DFT results

crystal, case, functional, remark, ¹⁷O quadrupolar coupling constant CQ [MHz]
corundum (Al2O3), "Cl_O–Ge_Al complex, charge +1, spin 1/2, about C1 symmetry, nucleus: O with 3 Al at 1.85 to 2.01 Å and 1 Ge at 2.18 Å, 2.18 Å from the atom with the most spin", PBEsol on HSE06 geometries, "this charge is never the stable one; the sign means little, as η is near 1", -1.76